Relaxed structures from a DFT study of these cases, among others:
- the reaction HF(g) → HF(surface, split or whole) on a rearranged form of amorphous SiO2 with OH, after adsorbing 0.7 HF per nm²
- the removal of one surface atom as H2O(g) on a rearranged form of amorphous SiO2 with OH, after adsorbing 0.7 HF per nm²
- the reaction HF(g) → HF(surface, split or whole) on a rearranged form of amorphous SiO2 with OH, after adsorbing 1.4 HF per nm²
- the removal of one surface atom as H2O(g) on a rearranged form of amorphous SiO2 with OH, after adsorbing 1.4 HF per nm²
- the reaction HF(g) → HF(surface, split or whole) on a rearranged form of amorphous SiO2 with OH, after adsorbing 2.8 HF per nm²
- the removal of one surface atom as H2O(g) on a rearranged form of amorphous SiO2 with OH, after adsorbing 2.8 HF per nm²
- the reaction HF(g) → HF(surface, split or whole) on a rearranged form of amorphous SiO2 with OH, after adsorbing 4.1 HF per nm²
- the removal of one surface atom as SiF4(g) on a rearranged form of amorphous SiO2 with OH, after adsorbing 4.1 HF per nm²

They can include metastable forms and reference structures, such as a clean host or a free molecule. Learned potentials proposed many of the starting structures, and made any amorphous part.

The surface at one coverage (FH13O60Si29), relaxed in r2SCAN+rVV10 with the first 34 atoms held:
103
Lattice="12.0481 0 0 -0.1842 12.0409 0 0 0 30" pbc="T T F"
H 6.495 8.504 2
H 1.397 2.37 2.221
H 5.891 4.253 2.189
H 11.44 11.547 2.236
O 0.269 11.591 2.618
O 0.771 2.226 2.933
O 8.161 3.645 3.092
H 10.633 4.226 3.212
Si 6.606 3.958 3.436
Si 6.571 8.685 3.449
Si 0.771 0.764 3.654
O 7.192 10.182 3.744
H 2.94 4.14 3.884
Si 9.444 3.98 4.027
O 5.941 2.668 4.147
O 7.549 7.546 4.092
O 5.076 8.57 4.086
O 2.237 0.405 4.21
O 6.488 5.182 4.481
O 9.145 0.083 4.704
O 11.695 0.874 4.784
O 9.067 5.368 4.81
O 3.884 10.753 4.875
O 9.703 2.679 4.951
Si 7.654 6.183 4.968
Si 7.948 10.878 5
Si 3.326 0.06 5.347
Si 10.2 1.178 5.301
Si 4.285 9.267 5.312
O 8.806 9.659 5.647
O 2.968 8.441 5.835
O 6.863 11.426 6.101
O 5.329 9.28 6.562
O 2.308 11.819 6.685
Si 2.866 4.252 5.337
O 4.443 1.172 5.64
Si 5.284 2.54 5.614
O 2.715 5.831 5.592
O 1.647 3.432 6.047
O 4.263 3.737 5.979
O 7.462 6.437 6.539
O 6.507 2.616 6.639
Si 2.984 7.023 6.622
O 10.238 1.099 6.921
Si 9.216 9.616 7.235
O 4.461 6.906 7.299
Si 1.045 3.217 7.544
O 11.48 3.338 7.519
O 10.69 10.211 7.521
O 9.185 8.074 7.708
Si 6.993 11.55 7.724
O 8.853 3.213 7.795
O 1.842 6.97 7.754
Si 5.208 8.253 7.84
Si 10.241 2.378 7.931
Si 7.931 7.079 7.934
Si 7.396 2.521 7.967
O 1.462 1.765 8.117
O 8.114 10.444 8.107
Si 2.065 0.253 8.161
O 7.711 0.954 8.214
O 1.598 4.413 8.5
O 6.647 7.917 8.468
O 5.572 11.374 8.476
O 0.801 11.227 8.707
Si 1.398 5.96 8.935
Si 11.456 10.444 8.941
O 8.357 6.002 9.039
O 4.283 8.851 9.011
O 3.365 0.283 9.109
O 6.574 3.183 9.179
O 11.912 6.338 9.298
O 10.421 1.897 9.459
O 11.66 8.989 9.612
Si 4.628 11.914 9.694
O 10.536 11.324 9.921
O 2.314 6.228 10.256
Si 11.45 7.547 10.304
O 5.462 1.142 10.432
H 4.25 4.117 10.424
Si 10.279 0.693 10.55
Si 5.967 2.669 10.6
Si 8.751 6.128 10.618
Si 4.189 9.145 10.597
H 9.858 4.165 10.654
O 9.94 7.241 10.754
O 4.446 10.727 10.78
O 8.809 0.513 11.141
O 4.789 3.666 11.078
O 2.717 8.732 11.125
O 9.198 4.652 11.157
H 6.874 7.208 11.304
O 5.297 8.254 11.403
H 8.266 1.258 11.458
O 7.497 6.504 11.541
Si 2.037 7.302 11.467
O 0.429 7.488 11.573
F 11.317 1.09 11.674
O 7.151 2.632 11.717
H 7.717 3.422 11.756
H 4.984 7.864 12.228
O 2.751 6.805 12.829
H 2.623 5.907 13.14

The surface at one coverage (F2H14O60Si29), relaxed in r2SCAN+rVV10 with the first 34 atoms held:
105
Lattice="12.0481 0 0 -0.1842 12.0409 0 0 0 30" pbc="T T F"
H 6.495 8.504 2
H 1.397 2.37 2.221
H 5.891 4.253 2.189
H 11.44 11.547 2.236
O 0.269 11.591 2.618
O 0.771 2.226 2.933
O 8.161 3.645 3.092
H 10.633 4.226 3.212
Si 6.606 3.958 3.436
Si 6.571 8.685 3.449
Si 0.771 0.764 3.654
O 7.192 10.182 3.744
H 2.94 4.14 3.884
Si 9.444 3.98 4.027
O 5.941 2.668 4.147
O 7.549 7.546 4.092
O 5.076 8.57 4.086
O 2.237 0.405 4.21
O 6.488 5.182 4.481
O 9.145 0.083 4.704
O 11.695 0.874 4.784
O 9.067 5.368 4.81
O 3.884 10.753 4.875
O 9.703 2.679 4.951
Si 7.654 6.183 4.968
Si 7.948 10.878 5
Si 3.326 0.06 5.347
Si 10.2 1.178 5.301
Si 4.285 9.267 5.312
O 8.806 9.659 5.647
O 2.968 8.441 5.835
O 6.863 11.426 6.101
O 5.329 9.28 6.562
O 2.308 11.819 6.685
Si 2.858 4.251 5.324
O 4.437 1.177 5.629
Si 5.271 2.547 5.616
O 2.68 5.828 5.574
O 1.651 3.395 5.999
O 4.261 3.756 5.963
O 7.448 6.447 6.537
Si 2.993 7.012 6.6
O 6.437 2.606 6.71
O 10.251 1.13 6.931
O 4.493 6.878 7.229
Si 9.199 9.609 7.242
O 11.48 3.404 7.435
Si 1.045 3.225 7.5
O 10.661 10.216 7.531
O 8.817 3.225 7.703
O 9.163 8.066 7.726
Si 6.973 11.535 7.721
O 1.901 6.982 7.769
Si 5.189 8.228 7.814
Si 10.241 2.462 7.873
Si 7.912 7.071 7.938
Si 7.397 2.498 7.985
Si 2.019 0.257 8.147
O 1.407 1.76 8.078
O 8.068 10.408 8.111
O 7.71 0.928 8.228
O 1.637 4.417 8.419
O 6.62 7.897 8.491
O 5.54 11.354 8.453
O 0.756 11.234 8.692
Si 1.465 5.938 8.926
O 8.325 5.967 9.024
O 4.221 8.802 8.969
Si 11.41 10.458 8.97
O 3.32 0.28 9.103
O 6.7 3.13 9.293
O -0.066 6.347 9.265
O 10.408 2.065 9.443
O 11.629 8.991 9.618
Si 4.574 11.875 9.663
H 10.509 0.17 9.855
O 10.488 11.27 10.007
O 2.369 6.181 10.248
Si 11.527 7.535 10.286
O 5.442 1.083 10.407
Si 9.088 5.824 10.437
O 9.842 4.422 10.493
Si 5.934 2.596 10.619
Si 4.26 9.077 10.569
O 10.023 7.113 10.731
H 6.351 8.323 10.715
O 4.399 10.678 10.74
Si 10.571 3.001 10.787
O 0.114 3.193 10.973
O 4.714 3.519 11.055
O 5.538 8.287 11.231
O 2.951 8.52 11.306
H 4.853 4.404 11.449
Si 2.086 7.154 11.536
O 0.5 7.508 11.549
F 7.972 5.845 11.564
F 7.053 2.561 11.761
H 0.482 3.447 11.821
H 5.383 6.68 11.997
H 8.967 2.251 12.147
O 9.927 2.269 12.066
O 5.146 5.839 12.44
O 2.456 6.43 12.918
H 5.908 5.626 12.988
H 3.382 6.148 13.008

The surface at one coverage (F2H14O60Si29), relaxed in r2SCAN+rVV10 with the first 34 atoms held:
105
Lattice="12.0481 0 0 -0.1842 12.0409 0 0 0 30" pbc="T T F"
H 6.495 8.504 2
H 1.397 2.37 2.221
H 5.891 4.253 2.189
H 11.44 11.547 2.236
O 0.269 11.591 2.618
O 0.771 2.226 2.933
O 8.161 3.645 3.092
H 10.633 4.226 3.212
Si 6.606 3.958 3.436
Si 6.571 8.685 3.449
Si 0.771 0.764 3.654
O 7.192 10.182 3.744
H 2.94 4.14 3.884
Si 9.444 3.98 4.027
O 5.941 2.668 4.147
O 7.549 7.546 4.092
O 5.076 8.57 4.086
O 2.237 0.405 4.21
O 6.488 5.182 4.481
O 9.145 0.083 4.704
O 11.695 0.874 4.784
O 9.067 5.368 4.81
O 3.884 10.753 4.875
O 9.703 2.679 4.951
Si 7.654 6.183 4.968
Si 7.948 10.878 5
Si 3.326 0.06 5.347
Si 10.2 1.178 5.301
Si 4.285 9.267 5.312
O 8.806 9.659 5.647
O 2.968 8.441 5.835
O 6.863 11.426 6.101
O 5.329 9.28 6.562
O 2.308 11.819 6.685
Si 2.863 4.251 5.337
O 4.446 1.169 5.638
Si 5.281 2.54 5.615
O 2.71 5.829 5.595
O 1.644 3.417 6.034
O 4.262 3.737 5.976
O 7.48 6.44 6.542
O 6.504 2.608 6.642
Si 2.988 7.022 6.624
O 10.232 1.097 6.922
Si 9.241 9.619 7.223
O 4.472 6.906 7.285
Si 1.039 3.214 7.532
O 11.471 3.343 7.508
O 10.716 10.216 7.495
O 9.196 8.089 7.717
Si 6.987 11.557 7.72
O 8.847 3.214 7.788
O 1.853 6.97 7.762
Si 5.201 8.255 7.847
Si 10.237 2.384 7.923
Si 7.939 7.089 7.937
Si 7.39 2.526 7.973
O 1.425 1.753 8.104
O 8.135 10.46 8.106
Si 2.078 0.266 8.16
O 7.705 0.954 8.229
O 1.596 4.406 8.477
O 6.659 7.943 8.452
O 5.584 11.347 8.491
O 0.838 11.214 8.719
Si 1.428 5.944 8.94
Si 11.487 10.434 8.918
O 4.27 8.822 9.032
O 3.396 0.349 9.08
O 8.375 6.029 9.051
O 6.578 3.183 9.189
O 11.944 6.323 9.324
O 10.408 1.906 9.456
O 11.655 8.979 9.585
Si 4.627 11.919 9.697
O 10.546 11.322 9.88
H 7.987 10.007 9.984
O 2.355 6.2 10.247
Si 11.491 7.547 10.314
O 5.524 1.111 10.443
Si 10.396 0.702 10.546
Si 6.053 2.625 10.629
H 10.037 4.213 10.625
Si 8.8 6.102 10.627
Si 4.345 9.128 10.635
O 9.988 7.216 10.787
O 4.37 10.743 10.768
O 7.777 9.944 10.926
O 9.291 4.609 11.085
O 4.829 3.517 11.169
O 8.986 0.514 11.292
O 3.008 8.532 11.322
O 5.66 8.492 11.325
H 6.454 9.096 11.26
H 8.054 10.802 11.29
H 8.39 1.272 11.496
H 6.891 7.077 11.45
Si 2.099 7.216 11.492
O 0.515 7.562 11.544
F 11.538 1.076 11.567
O 7.346 2.585 11.633
H 7.949 3.353 11.584
H 4.997 4.36 11.593
O 7.536 6.361 11.577
F 2.506 6.49 12.821

The surface at one coverage (F2H14O60Si29), relaxed in r2SCAN+rVV10 with the first 34 atoms held:
105
Lattice="12.0481 0 0 -0.1842 12.0409 0 0 0 30" pbc="T T F"
H 6.495 8.504 2
H 1.397 2.37 2.221
H 5.891 4.253 2.189
H 11.44 11.547 2.236
O 0.269 11.591 2.618
O 0.771 2.226 2.933
O 8.161 3.645 3.092
H 10.633 4.226 3.212
Si 6.606 3.958 3.436
Si 6.571 8.685 3.449
Si 0.771 0.764 3.654
O 7.192 10.182 3.744
H 2.94 4.14 3.884
Si 9.444 3.98 4.027
O 5.941 2.668 4.147
O 7.549 7.546 4.092
O 5.076 8.57 4.086
O 2.237 0.405 4.21
O 6.488 5.182 4.481
O 9.145 0.083 4.704
O 11.695 0.874 4.784
O 9.067 5.368 4.81
O 3.884 10.753 4.875
O 9.703 2.679 4.951
Si 7.654 6.183 4.968
Si 7.948 10.878 5
Si 3.326 0.06 5.347
Si 10.2 1.178 5.301
Si 4.285 9.267 5.312
O 8.806 9.659 5.647
O 2.968 8.441 5.835
O 6.863 11.426 6.101
O 5.329 9.28 6.562
O 2.308 11.819 6.685
Si 2.864 4.25 5.333
O 4.447 1.168 5.639
Si 5.282 2.54 5.615
O 2.708 5.828 5.587
O 1.643 3.416 6.019
O 4.263 3.737 5.976
O 7.474 6.436 6.544
O 6.503 2.603 6.648
Si 2.99 7.018 6.616
O 10.227 1.099 6.92
Si 9.229 9.61 7.228
O 4.48 6.897 7.267
Si 1.027 3.224 7.515
O 11.463 3.354 7.476
O 10.702 10.205 7.512
O 9.182 8.078 7.723
Si 6.977 11.545 7.721
O 8.845 3.201 7.805
O 1.867 6.974 7.761
Si 5.197 8.246 7.836
Si 10.247 2.387 7.926
Si 7.926 7.079 7.944
Si 7.392 2.511 7.975
O 1.409 1.762 8.089
O 8.115 10.441 8.11
Si 2.062 0.279 8.15
O 7.695 0.939 8.24
O 1.595 4.411 8.458
O 6.645 7.931 8.465
O 5.564 11.346 8.485
O 0.824 11.23 8.717
Si 1.425 5.946 8.933
Si 11.484 10.432 8.929
O 4.258 8.804 9.018
O 3.382 0.38 9.068
O 8.341 6.018 9.07
O 6.571 3.159 9.196
O 11.943 6.341 9.29
O 10.462 1.875 9.434
O 11.684 8.985 9.601
Si 4.603 11.923 9.683
O 10.539 11.306 9.903
H 7.962 10.126 10.084
O 2.341 6.184 10.248
Si 11.508 7.541 10.307
Si 10.446 0.712 10.549
O 5.501 1.102 10.454
Si 6.108 2.584 10.641
Si 8.815 6.124 10.622
Si 4.277 9.142 10.61
O 4.307 10.753 10.749
O 9.994 7.238 10.769
O 7.748 10.394 10.988
F 4.99 3.55 11.178
O 9.329 4.715 11.198
H 6.098 7.801 11.18
O 9.039 0.663 11.34
O 2.935 8.56 11.28
O 5.627 8.637 11.346
H 6.989 9.846 11.261
H 8.371 11.829 11.307
H 8.663 4.027 11.377
O 7.478 6.651 11.422
Si 2.102 7.194 11.514
F 11.606 1.068 11.554
O 0.503 7.516 11.556
H 7.975 1.889 11.653
O 7.337 2.645 11.684
H 7.512 6.606 12.382
O 2.639 6.555 12.891
H 2.382 5.661 13.122

The surface at one coverage (F4H16O60Si29), relaxed in r2SCAN+rVV10 with the first 34 atoms held:
109
Lattice="12.0481 0 0 -0.1842 12.0409 0 0 0 30" pbc="T T F"
H 6.495 8.504 2
H 1.397 2.37 2.221
H 5.891 4.253 2.189
H 11.44 11.547 2.236
O 0.269 11.591 2.618
O 0.771 2.226 2.933
O 8.161 3.645 3.092
H 10.633 4.226 3.212
Si 6.606 3.958 3.436
Si 6.571 8.685 3.449
Si 0.771 0.764 3.654
O 7.192 10.182 3.744
H 2.94 4.14 3.884
Si 9.444 3.98 4.027
O 5.941 2.668 4.147
O 7.549 7.546 4.092
O 5.076 8.57 4.086
O 2.237 0.405 4.21
O 6.488 5.182 4.481
O 9.145 0.083 4.704
O 11.695 0.874 4.784
O 9.067 5.368 4.81
O 3.884 10.753 4.875
O 9.703 2.679 4.951
Si 7.654 6.183 4.968
Si 7.948 10.878 5
Si 3.326 0.06 5.347
Si 10.2 1.178 5.301
Si 4.285 9.267 5.312
O 8.806 9.659 5.647
O 2.968 8.441 5.835
O 6.863 11.426 6.101
O 5.329 9.28 6.562
O 2.308 11.819 6.685
Si 2.843 4.27 5.327
O 4.448 1.17 5.643
Si 5.279 2.547 5.621
O 2.675 5.84 5.65
O 1.568 3.475 5.953
O 4.23 3.73 5.975
O 7.476 6.418 6.551
O 6.489 2.635 6.673
Si 2.999 7.04 6.651
O 10.216 1.043 6.915
Si 9.208 9.593 7.238
O 4.495 6.906 7.276
Si 1.083 3.255 7.49
O 10.699 10.141 7.516
O 11.525 3.199 7.579
O 9.186 8.051 7.716
Si 6.979 11.527 7.719
O 8.887 3.159 7.816
Si 5.206 8.263 7.848
O 1.942 7.042 7.883
Si 10.254 2.276 7.982
Si 7.416 2.499 7.981
Si 7.918 7.074 7.953
Si 2.065 0.364 8.115
O 1.826 1.954 8.065
O 8.107 10.43 8.107
O 7.677 0.925 8.235
O 1.587 4.491 8.382
O 6.658 7.966 8.445
O 5.538 11.344 8.437
O 0.496 11.74 8.54
Si 11.502 10.568 8.866
Si 1.71 5.935 9.045
H 0.168 8.418 9.017
O 4.252 8.82 9.021
O 3.244 0.029 9.149
O 8.306 6.028 9.111
O 6.652 3.153 9.235
O 0.311 9.284 9.415
O 10.361 1.758 9.506
H 10.452 0.798 9.728
Si 4.571 11.837 9.652
O 0.373 6.409 9.804
F 5.51 5.917 9.997
O 10.515 11.173 9.983
O 2.939 5.847 10.094
O 5.29 1.155 10.307
H 1.798 9.16 10.387
Si 5.761 2.67 10.498
O 4.446 3.639 10.562
Si 4.048 9.154 10.599
Si 4.278 5.224 10.696
Si 8.519 6.256 10.711
H 10.178 10.575 10.731
O 4.524 10.691 10.784
H 9.639 2.47 10.999
O 10.096 6.415 11.017
O 2.501 8.886 11.014
Si 11.67 6.394 11.244
O 7.87 7.657 11.209
H 6.909 7.799 11.227
O 7.916 5.01 11.51
O 5.024 8.255 11.537
H 9.07 8.988 11.687
O 6.627 2.793 11.842
O 9.342 2.756 11.88
O 9.812 9.593 11.86
F 0.048 5.064 11.97
H 0.917 8.049 12.032
O 0.022 7.69 12.122
H 10.563 9.027 12.094
Si 8.011 3.56 12.224
F 4.329 5.636 12.221
H 4.647 7.652 12.185
F 7.993 3.776 13.778

The surface at one coverage (F4H16O60Si29), relaxed in r2SCAN+rVV10 with the first 34 atoms held:
109
Lattice="12.0481 0 0 -0.1842 12.0409 0 0 0 30" pbc="T T F"
H 6.495 8.504 2
H 1.397 2.37 2.221
H 5.891 4.253 2.189
H 11.44 11.547 2.236
O 0.269 11.591 2.618
O 0.771 2.226 2.933
O 8.161 3.645 3.092
H 10.633 4.226 3.212
Si 6.606 3.958 3.436
Si 6.571 8.685 3.449
Si 0.771 0.764 3.654
O 7.192 10.182 3.744
H 2.94 4.14 3.884
Si 9.444 3.98 4.027
O 5.941 2.668 4.147
O 7.549 7.546 4.092
O 5.076 8.57 4.086
O 2.237 0.405 4.21
O 6.488 5.182 4.481
O 9.145 0.083 4.704
O 11.695 0.874 4.784
O 9.067 5.368 4.81
O 3.884 10.753 4.875
O 9.703 2.679 4.951
Si 7.654 6.183 4.968
Si 7.948 10.878 5
Si 3.326 0.06 5.347
Si 10.2 1.178 5.301
Si 4.285 9.267 5.312
O 8.806 9.659 5.647
O 2.968 8.441 5.835
O 6.863 11.426 6.101
O 5.329 9.28 6.562
O 2.308 11.819 6.685
Si 2.866 4.244 5.34
O 4.449 1.17 5.649
Si 5.292 2.541 5.62
O 2.708 5.828 5.567
O 4.272 3.739 5.978
O 1.659 3.417 6.065
O 7.449 6.427 6.549
O 6.525 2.62 6.648
Si 2.965 7.014 6.608
O 10.234 1.079 6.916
Si 9.217 9.591 7.232
O 4.447 6.897 7.274
O 10.706 10.155 7.506
Si 1.095 3.202 7.581
O 11.525 3.274 7.58
O 1.826 6.942 7.741
O 9.137 8.059 7.72
Si 7.01 11.534 7.715
Si 5.144 8.258 7.833
O 8.887 3.175 7.851
Si 10.274 2.325 7.968
Si 7.419 2.504 7.973
Si 7.863 7.087 7.958
O 8.139 10.447 8.109
Si 2.096 0.235 8.174
O 7.706 0.934 8.236
O 1.564 1.764 8.159
O 5.586 11.34 8.449
O 1.662 4.387 8.521
O 6.58 7.947 8.474
O 0.783 11.252 8.692
O 4.142 8.874 8.946
Si 11.504 10.368 8.907
Si 1.631 5.936 8.999
O 8.244 6.058 9.132
O 3.377 0.152 9.16
O 6.58 3.128 9.205
O 10.455 1.734 9.453
O 11.848 8.914 9.506
O 0.193 6.284 9.647
Si 4.668 11.832 9.692
O 2.855 6.24 10.005
O 10.552 11.149 9.955
Si 11.602 7.575 10.379
O 5.487 1.063 10.454
Si 4.058 9.11 10.542
Si 10.401 0.563 10.56
Si 6.134 2.523 10.634
Si 8.705 6.41 10.669
O 10.062 7.291 10.662
H 3.012 5.781 10.843
O 4.626 10.623 10.781
O 2.528 9.069 11.053
F 5.017 3.505 11.197
H 6.701 7.476 11.178
O 8.954 0.526 11.275
O 7.651 7.429 11.369
O 5 8.097 11.385
H 8.332 11.68 11.421
H 8.386 4.304 11.532
O 8.997 5.051 11.473
F 11.512 0.935 11.615
H 7.766 9.388 11.567
H 6.546 10.337 11.619
H 7.983 1.842 11.663
O 7.33 2.584 11.706
O 7.51 10.322 11.661
H 4.607 7.289 11.775
O 0.316 7.81 11.802
Si 1.559 8.693 12.272
H 4.463 4.938 12.427
O 3.968 5.766 12.423
F 1.069 10.007 12.974
H 3.553 5.873 13.284
F 2.37 7.873 13.357

The surface at one coverage (F4H16O60Si29), relaxed in r2SCAN+rVV10 with the first 34 atoms held:
109
Lattice="12.0481 0 0 -0.1842 12.0409 0 0 0 30" pbc="T T F"
H 6.495 8.504 2
H 1.397 2.37 2.221
H 5.891 4.253 2.189
H 11.44 11.547 2.236
O 0.269 11.591 2.618
O 0.771 2.226 2.933
O 8.161 3.645 3.092
H 10.633 4.226 3.212
Si 6.606 3.958 3.436
Si 6.571 8.685 3.449
Si 0.771 0.764 3.654
O 7.192 10.182 3.744
H 2.94 4.14 3.884
Si 9.444 3.98 4.027
O 5.941 2.668 4.147
O 7.549 7.546 4.092
O 5.076 8.57 4.086
O 2.237 0.405 4.21
O 6.488 5.182 4.481
O 9.145 0.083 4.704
O 11.695 0.874 4.784
O 9.067 5.368 4.81
O 3.884 10.753 4.875
O 9.703 2.679 4.951
Si 7.654 6.183 4.968
Si 7.948 10.878 5
Si 3.326 0.06 5.347
Si 10.2 1.178 5.301
Si 4.285 9.267 5.312
O 8.806 9.659 5.647
O 2.968 8.441 5.835
O 6.863 11.426 6.101
O 5.329 9.28 6.562
O 2.308 11.819 6.685
Si 2.843 4.268 5.319
O 4.44 1.175 5.641
Si 5.268 2.551 5.612
O 2.647 5.836 5.617
O 1.59 3.422 5.923
O 4.235 3.742 5.973
O 7.444 6.405 6.552
Si 2.934 7.032 6.642
O 6.485 2.62 6.654
O 10.25 1.111 6.923
Si 9.201 9.573 7.249
O 4.426 6.889 7.281
Si 1.05 3.261 7.446
O 11.484 3.38 7.488
O 10.695 10.094 7.607
O 9.114 8.038 7.724
Si 6.981 11.526 7.723
O 8.845 3.201 7.793
O 1.82 7.002 7.817
Si 5.131 8.256 7.83
Si 10.262 2.408 7.919
O 1.522 1.849 8.04
Si 7.397 2.495 7.962
Si 7.846 7.064 7.965
Si 2.071 0.343 8.125
O 8.108 10.429 8.106
O 7.702 0.928 8.227
O 1.726 4.414 8.342
O 5.541 11.356 8.442
O 6.561 7.925 8.466
O 0.699 11.461 8.666
O 4.121 8.875 8.92
Si 1.636 5.889 8.991
Si 11.472 10.538 8.962
O 3.355 0.324 9.095
O 6.58 3.122 9.204
O 8.209 6.036 9.153
O 10.475 1.923 9.437
O 0.192 6.106 9.671
Si 4.596 11.868 9.663
O -0.032 9.249 9.774
O 10.441 11.347 9.911
O 2.818 6.023 10.101
H 3.447 5.298 10.158
O 5.472 1.055 10.453
Si 3.934 9.128 10.512
Si 10.384 0.763 10.555
Si 6.03 2.55 10.608
Si 8.426 6.404 10.736
O 4.353 10.688 10.737
O 2.382 8.909 10.888
F 4.841 3.516 11.028
O 10.007 6.476 11.027
H 7.773 9.805 11.007
Si 11.595 6.341 11.133
H 6.831 7.939 11.091
O 7.805 7.867 11.086
Si 0.8 9.002 11.141
O 7.339 10.672 11.068
O 8.954 0.78 11.305
H 8.239 11.972 11.269
O 4.977 8.266 11.381
F 11.524 1.091 11.588
H 6.571 10.535 11.634
H 7.875 2.001 11.716
H 7.745 4.377 11.68
O 7.65 5.347 11.684
O 7.149 2.673 11.763
H 4.798 7.395 11.833
O 0.229 7.646 11.801
F 11.925 5.107 12.052
F 0.533 10.196 12.131
H 5.95 5.693 12.401
H 4.481 5.247 12.547
O 5.057 6.011 12.628

The surface at one coverage (F6H18O60Si29), relaxed in r2SCAN+rVV10 with the first 34 atoms held:
113
Lattice="12.0481 0 0 -0.1842 12.0409 0 0 0 30" pbc="T T F"
H 6.495 8.504 2
H 1.397 2.37 2.221
H 5.891 4.253 2.189
H 11.44 11.547 2.236
O 0.269 11.591 2.618
O 0.771 2.226 2.933
O 8.161 3.645 3.092
H 10.633 4.226 3.212
Si 6.606 3.958 3.436
Si 6.571 8.685 3.449
Si 0.771 0.764 3.654
O 7.192 10.182 3.744
H 2.94 4.14 3.884
Si 9.444 3.98 4.027
O 5.941 2.668 4.147
O 7.549 7.546 4.092
O 5.076 8.57 4.086
O 2.237 0.405 4.21
O 6.488 5.182 4.481
O 9.145 0.083 4.704
O 11.695 0.874 4.784
O 9.067 5.368 4.81
O 3.884 10.753 4.875
O 9.703 2.679 4.951
Si 7.654 6.183 4.968
Si 7.948 10.878 5
Si 3.326 0.06 5.347
Si 10.2 1.178 5.301
Si 4.285 9.267 5.312
O 8.806 9.659 5.647
O 2.968 8.441 5.835
O 6.863 11.426 6.101
O 5.329 9.28 6.562
O 2.308 11.819 6.685
Si 2.919 4.258 5.362
O 4.454 1.166 5.646
Si 5.324 2.522 5.638
O 2.812 5.841 5.635
O 4.324 3.74 5.982
O 1.725 3.446 6.128
O 7.361 6.438 6.531
O 6.535 2.582 6.7
Si 2.934 7.051 6.674
O 10.246 1.059 6.914
Si 9.177 9.55 7.233
O 4.327 7.024 7.515
O 10.659 10.094 7.536
Si 1.173 3.197 7.645
O 11.601 3.191 7.603
O 1.729 6.943 7.74
O 9.087 8.011 7.68
Si 7.012 11.518 7.716
O 8.924 3.135 7.87
Si 7.793 7.078 7.941
Si 5.119 8.379 7.919
Si 10.315 2.289 7.981
Si 7.453 2.456 8.018
O 8.095 10.389 8.115
Si 2.074 0.197 8.177
O 1.755 1.79 8.231
O 7.762 0.886 8.256
O 5.584 11.382 8.429
O 6.554 7.965 8.515
O 1.634 4.424 8.591
O 0.6 11.391 8.611
Si 11.443 10.383 8.922
Si 1.587 5.976 9.042
O 8.212 5.983 9.037
O 4.217 9.263 8.954
O 3.099 11.783 9.153
O 6.665 3.046 9.295
Si 4.386 10.833 9.356
O 10.491 1.704 9.466
O -0.125 8.982 9.553
O 0.213 6.378 9.769
O 10.468 11.125 9.988
O 2.818 6.218 10.056
Si 11.55 7.673 10.434
Si 8.987 6.103 10.457
O 9.957 7.396 10.46
Si 10.641 0.576 10.601
O 9.799 4.782 10.837
Si 6.585 2.77 10.885
O 4.776 10.912 10.919
F 5.019 7.094 11.104
O 5.974 1.303 11.166
H 9.237 4.043 11.152
F 12.014 0.852 11.326
Si 3.511 6.719 11.404
F 5.62 3.861 11.465
F 7.845 6.374 11.532
O 8.02 2.924 11.612
O 9.456 0.732 11.686
H 8.571 2.105 11.715
H 8.761 0.034 11.798
Si 5.7 11.88 11.812
O -0.065 7.896 11.981
O 2.745 8.002 12.012
H 6.958 8.109 12.048
O 7.179 11.255 11.982
H 0.887 8.032 12.156
H 7.226 10.275 12.22
F 3.538 5.544 12.446
H 3.304 8.515 12.66
O 7.149 8.782 12.716
H 10.422 8.127 13.114
H 8.034 8.522 13.075
F 4.996 11.977 13.229
H 5.376 8.933 13.518
O 9.611 8.146 13.651
O 4.442 9.112 13.722
H 4.398 10.061 13.881
H 9.66 7.36 14.201
